optB88-vdW//rev-vdW-DF2 predicts that NH3 adsorbed on δ-Ni2Si(100) (b < a < c setting) with Ni termination (remark: the same calculation in rev-vdW-DF2 missed its lab check on binding energies) has an adsorption Gibbs free energy ΔG_ads(T, p) at T = 200 °C and p = 10 Pa, harmonic approximation of -0.10 eV, an adsorption Gibbs free energy ΔG_ads(T, p) at T = 300 °C and p = 10 Pa, harmonic approximation of 0.12 eV and an adsorption Gibbs free energy ΔG_ads(T, p) at T = 400 °C and p = 10 Pa, harmonic approximation of 0.33 eV.
scalar-relativistic PBE0 gives a pair of neutral C and Si atoms in vacuum (pair energy minus the sum of the isolated-atom energies, lowest state found) (remark: not checked against measurements) an interatomic potential at 1.3 Å of 0.664 eV, an interatomic potential at 1.4 Å of -1.890 eV and an interatomic potential at 1.5 Å of -3.466 eV.
r2SCAN predicts that interstitial H in amorphous Ga-Zn-O with an Ga/Zn atomic ratio of 1/1 (averaged over O sites coordinated by 3 Ga) (remark: a learned potential made the glass; not checked against measurements) has a ΔE relative to the O-site average, q = +1 of 0.29 eV.
r²SCAN+rVV10 predicts that antipolar Pbca HfO2 co-doped with 12.5% V on the cation sublattice and 6.25% N on the anion sublattice (σ = 0, single SQS configuration, Hf28V4O60N4) has a mean Bader charge on V atoms of 2.17 e, a mean Bader charge on Hf atoms of 2.72 e, a mean Bader charge on O atoms of -1.34 e and a mean Bader charge on N atoms of -1.16 e.
r²SCAN ΔSCF on r²SCAN+rVV10 geometries gives a surface Hf atom (bonded to 6 O, and to N of the adsorbate; 1.3 Å below the adsorbate-free surface's top heavy atom) beside reacted trisilylamine (split into SiH3 (on O) and H6NSi2 (on Hf)) on HfO2(-111) (monoclinic, clean surface) (θ = 0.76 nm⁻²) (remark: its lab check passed, but had no case like this; its calibration, in a metal, may not carry over; other products may be lower; less sure for a transition metal in a compound) a Hf 4f7/2 core-electron binding energy (CEBE) from the adsorbate-free substrate's vacuum level on a scale anchored to one measured line of 21.33 eV.
rev-vdW-DF2 gives the F in-diffusion saddle point for the mixed Ni–Si termination of NiSi(111) (axes b < a < c, the most weakly bound atom of an adsorbed layer of 10.4 F atoms/nm² (8 per cell), with the others left on the surface, between its most stable site up to 2.15 Å deep and that 2.15 to 4.3 Å deep) (remark: the saddle leads to a state with a displaced host atom) a r(F–nearest Si) of 1.74 Å and a r(F–nearest Ni) of 2.08 Å.
r²SCAN+rVV10 predicts that SiMe3(NEt2) adsorbed on bare W(110) (molecularly adsorbed at 0.88 per nm²) has a net Bader charge of the adsorbate of -0.10 e and a work function shift upon adsorption of -1.56 eV.
ωB97M-V//ωB97X-D3(BJ) predicts that gaseous Ni(OH)⁻ (triplet, anion of: hydroxonickel) (remark: the singlet is spin-contaminated, so the true gap is probably about twice this; a ground state's spin is unsure) has an Eel(S = 0) − Eel(S = 1) of 0.19 eV.
r²SCAN+rVV10 gives the band of the rock of CH3 bonded to Si (mixed with the wag of SiH2 bonded to C and Ge; the higher in wavenumber of 2 such; 2 modes per cell) at the reacting site after the step SiH3CH3(g) → SiH2CH3* + H* (at the two atoms of one dimer (bare Ge and bare Ge)) on Si(001)-(2×1) surface terminated with hydrogen except at the reaction site (A_cell = 2.4 nm²) (remark: not checked against measurements; this method's intensities are noisy on Si and Ge, and weak ones by twofold or more; the product may have lower forms) an IR intensity per cell with the field normal to the surface of 100 km/mol.
r²SCAN on r²SCAN+rVV10 geometries gives one Ne atom in non-crystalline AlN (one amorphous cell, at its Al5N5 ring bottleneck, nearest atom 1.32 Å from the center in the gas-free matrix, minimum penetrant–matrix distance Ne–N 2.22 Å) (remark: not checked against measurements; a learned potential made the glass; bonds of the glass change) an energy barrier for permeation from the gas phase to the highest saddle point on the most favourable path through the glass of 3.83 eV and a diffusion energy barrier ΔE_diff (top of the easiest pathway through the glass, with the lowest-energy site as zero) of 2.65 eV.
HISS predicts that a substitutional Rh dopant (RhGe) in diamond-cubic germanium (Fd-3m, cubic) (net spin moment: 0 μB for charge +1, 1 μB for charge 0) (remark: such values missed their lab check) has an Eem for electron capture at q = +1 (vertical, if radiative) of 0.58 eV, a vertical electron photoionization energy of the defect in charge state 0 of 0.86 eV, a vertical optical emission energy, defect to valence band, charge 0 before capture of 0.20 eV and a vertical photoionization energy for hole emission from charge state +1 of 0.48 eV.
rev-vdW-DF2 predicts that adsorbed BHCl on Mo(321) (remark: some starts fell apart, so it may be short-lived) has a net Bader charge of the adsorbate of -0.94 e, a ΔΦ (after minus before adsorption) at one adsorbate per 1.11 nm² of 0.01 eV and a highest harmonic wavenumber of the adsorbate of 1743 cm^-1.
r²SCAN-D4/SMD//B3LYP-D4 predicts that the aqueous oxidation of the Si-H bond of Si(SiH3)(CH3)(OH)-H (a cluster model of silicon with carbon) by H2O2 (3 additional explicit water molecules, 1 M etchant, stepwise oxidation) (remark: this method missed its lab check; in ωB97M-V/SMD it lies below a neighboring minimum, so is no barrier from that side) has a ΔG‡(TS1) relative to separated reactants (Si–O formation + 2 H transfers, 25 °C) of 72.4 kJ/mol.
r²SCAN on HSE06 geometries predicts that Fe replacing Al (FeAl) in alpha-aluminum(III) oxide (charge +1, spin 1, about C1 symmetry, nucleus: O with 1 Fe at 1.84 Å and 3 Al at 1.90 to 2.05 Å, 1.84 Å from the atom with the most spin) has an electric quadrupole interaction constant eQV_zz/h of O-17 of -4.55 MHz and an atomic spin population (Voronoi partitioning) of 0.063 electrons.
ωB97M-V//ωB97X-D3(BJ) predicts that the reaction IrOI2(g) + e⁻ → IrI2⁻(g) + O(g) (remark: not checked against measurements; unsure, as CCSD(T) disagrees; includes a large, rough spin-orbit shift) has a reaction threshold energy from thermochemistry at 0 K of 0.75 eV.
RPBE-D3//r²SCAN+rVV10 gives GaCl3/anatase-TiO2(101), clean surface (molecularly adsorbed at 0.86 per nm²) (remark: not checked against measurements; counts from the monomer, though the vapour can be largely dimers) an adsorption energy E_ads (negative = exothermic) of -1.76 eV.
RPBE on rescaled r²SCAN geometries predicts that a free-standing 0.72 nm thick (110) film of Al3Sc (Pm-3m) (5 atomic layers, both faces Al-terminated, with 4.2 F atoms/nm² adsorbed in an ordered layer on the top face, 300 K, current along [1-10]) (remark: not checked against measurements) has a conductance per unit width in the ballistic limit of 4.95 G₀/nm, an area-normalized ballistic conductance of 0.525 ×10¹⁵ S/m², a ballistic conductance per unit area relative to bulk of 0.934, an electrical conductivity normalized to the bulk value for the same constant relaxation time of 0.592 and a ballistic conductance ratio G/G_clean (same crystallographic direction) of 0.798.
B2GP-PLYP-D3(BJ)//ωB97X-D3(BJ) gives the gas-phase dissociative ionization e⁻ + 4-FC6H4NH2 → C6H6N (SMILES Nc1cc[c]cc1) + F⁺ + 2 e⁻ (parent molecule: 4-fluoroaniline) (remark: this method's mean absolute error is over its lab check's limit) a reaction threshold energy from thermochemistry at 0 K of 22.77 eV.
r²SCAN+rVV10 predicts that single Bi atom on freestanding monolayer 1H-MoS2 with one Mo and its six coordinating S atoms removed (remark: this method missed its lab check; the empty opening is metastable) has a binding energy at the most stable site, relative to the free atom (positive = bound) of 6.32 eV, a relative energy of the deepest site (zero: Bi atom in its bulk) of -3.78 eV and an energy relative to an adatom on the pristine sheet at its deepest site of -6.00 eV.
r2SCAN gives a Ga atom (bonded to 4 O; 3.95 Å from the defect) at interstitial H (charge -1; as a hydroxyl; nearest metals Ga at 2.4 Å, In at 2.7 Å, In at 2.8 Å, In at 2.8 Å and In at 3.2 Å) in amorphous In-Ga oxide (In:Ga = 2:1) (remark: not checked against measurements; a learned potential made the glass; it may ionize in a larger cell; metals trap two of the electrons, and in HSE06 such forms are almost never as stable as charge +1; without the cell's charged background, about 0.2 eV higher per unit of positive charge; with the core hole its sign may differ) an initial-state contribution to the Ga 1s binding energy shift from the average over Ga atoms in the defect-free film of -0.21 eV and an initial-state Ga 1s core-level shift (CLS) from the same atom's binding energy in the pristine structure of 0.07 eV.
r²SCAN+rVV10 gives a surface Si atom (bonded to 2 Si and 3 Ti, and to F of the adsorbate; level with the adsorbate-free surface's top heavy atom; one of 2 alike) beside reacted octafluorocyclobutane (split into F (on Ti), C4F5 (on Ti) and 2 × F (on Si and Ti)) on bare C54-TiSi2(001) (coverage 0.64 per nm²) (remark: the thin slab distorts; the surface is metastable, as it has a lower form; other products may be lower) a shortest Si–Si bond of 2.54 Å, a d_max(Si–Si) of 2.58 Å, a distance from Si to its nearest bonded Ti neighbour of 2.61 Å, a length of the longest silicon–titanium bond of 2.83 Å and a distance from surface Si to the bonded F atom of the adsorbate of 1.79 Å.
PBEsol predicts that the 1/2⟨110⟩ 60° dislocation in Ir (Fm-3m) (Burgers vector 1/2⟨110⟩, line along ⟨110⟩, glide plane (111), dipole array with cores 24 Å apart) (remark: not checked against measurements) has a lower bound of the signed atomic volume change (Voronoi, vs. bulk) at the core of -3.2 %, a most positive relative deviation of a core atom's Voronoi cell volume from its bulk value of 8.1 % and a width of the edge displacement-difference profile between 25% and 75% of full slip of 10.3 Å.
LDA predicts that a parallel MoS2 bilayer whose stacking order changes from AbA BcB to AbA CaC as one layer slides over the other (εxx = εyy = -4%, atomic planes listed from the bottom, A/B/C for anions and a/b/c for cations) (remark: not checked against measurements) has a single-layer 2D elastic constant C11 of 195.9 N/m and a single-layer 2D elastic constant C12 of 40.7 N/m.
HSE06 on r²SCAN geometries predicts that an O atom (neighbours Ga at 1.95 Å (which has 4 O), Zn at 2.11 Å (4 O), Zn at 2.17 Å (5 O), In at 2.20 Å (5 O); 2.24 Å from the defect) at an O vacancy (charge +2; the missing O was bonded to 1 In, 1 Ga and 2 Zn; nearest metals Zn at 1.9 Å, Ga at 2.4 Å, Zn at 2.5 Å, In at 2.6 Å and Ga at 3.4 Å) in amorphous InGaZnO4 (remark: such values missed their lab check; a learned potential made the glass; includes a lasting rearrangement of the glass) has a NQCC C_Q for ¹⁷O of -3.03 MHz and an EFG asymmetry parameter η of 0.59.
HSE06-D3(BJ)//r²SCAN+rVV10 with a ωB97M-V cluster correction gives the etch step (*O)3SiF + SF4(g) → (*O)2SiF2 + *OSF3 (SF4 breaking the Si-O back bond) on α-cristobalite SiO2(101) with 4.9 single silanols per nm² (1.63 nm² cell) (remark: r2SCAN+rVV10 missed its lab check on barriers) an intrinsic activation barrier (referenced to the adsorbed reactants) of 1.38 eV, an E(TS) − E(separated reactants) of 0.86 eV and a reverse activation barrier of 0.26 eV.
HSE06 on r²SCAN geometries predicts that a Zn atom (bonded to 5 O at 1.91 to 2.37 Å) in amorphous In-Ga-Zn oxide (In:Ga:Zn = 3:1:1) (defect-free, quenched sample 3) (remark: such values missed their lab check; a learned potential made the glass) has a ⁶⁷Zn quadrupolar coupling constant C_Q of 43.7 MHz.
r²SCAN-D4/SMD//B3LYP-D4 gives the aqueous reaction Si(OH)2(OSiH3)(CH(CH3)2) + H2O → Si(OH)3(CH(CH3)2) + SiH3(OH) (1 molar in pure water, molecules treated as undissociated, explicit solvent omitted) (remark: checked against only a few measurements) a Gibbs free energy of reaction at 25 °C of 5.8 kJ/mol.
r²SCAN+rVV10 gives tetragonal (P42/nmc) HfO2 with La on 3.12% of the cation sites, Al on 3.12% of the cation sites and compensating vacancies on 1.56% of the O sites (stress-free, one quasi-random Hf30LaAlO63 cell) (remark: this method missed its lab check; the tetragonal cell is distorted, and is tetragonal only on average) an average clamped static dielectric constant of 27.3, a smallest eigenvalue of the static εr tensor at zero strain change of 23.9, an intermediate principal clamped static permittivity ε^S of 25.5 and an ε_max^S (static, largest principal value) of 32.6.
ωB97X-D3(BJ) gives gaseous InMe2(OPh)⁺ (doublet, cation of: dimethyl(phenoxo)indium) a shortest centre–ligand In–C bond distance of 2.090 Å, a longest In–C distance from the central atom to a ligand of 2.097 Å, a distance between In and O of 2.212 Å, a θ_C-In-C of 160 deg, a minimum bond angle θ(C–In–O) of 98 deg and a largest angle subtended at In by C and O of 102 deg.
RPBE ΔSCF on r²SCAN+rVV10 geometries predicts that an O atom (in H2O2; bonded to H and O; donating an H bond to O) of reacted O3 (split into H2O2 (with H2 from the slab, on Ru) and O (on Ru)) on H_fcc/Ru(0001) at θ_H = 1 (θ = 0.99 nm⁻²) (remark: not checked against measurements; other products may be lower) has a core-level O 1s binding-energy shift (relative to O bonded to 2 O in gaseous O3, after adding the adsorbate-free surface's work function) of -10.51 eV.
r2SCAN gives an extra Al atom in phosphosilicate glass with one P to eight Si (charge 0, mean over cells' lowest sites) (remark: the glass is a bond-switching model; charge or spin leaves the guest in some cells) an Al Bader charge of 2.59 e and a total spin moment of the cell of 1 μ_B.
B2GP-PLYP-D3(BJ)//ωB97X-D3(BJ) predicts that gaseous CoF(CO)3⁺ (quartet, cation of: tricarbonylfluorocobalt) (remark: a ground state's spin is unsure) has an electronic energy difference E(doublet) − E(quartet) of 0.29 eV.